DFT results

Crystal  Symmetry  Theory  Remark  Magnetic moment [μ_B/atom]
Rb2AgAuCl6  #12  r2SCAN+rVV10  -  0.00
CsBaAlF6  #156  HSE06  -  0.00
MgPuO2(OH)4·2H2O  #2  r2SCAN+rVV10  the magnetic order is undecided  0.11
GdNBr3  #22  r2SCAN  -  0.00
(C2HN3Cl2)(Cl2)  #2  r2SCAN+D4  -  0.00
K4Li2HgS4  #139  r2SCAN+rVV10  -  0.00
Rh8IrAg3Zn12  P4/mmm  r2SCAN  -  0.00
CoAsTe  #14  PBEsol  -  0.00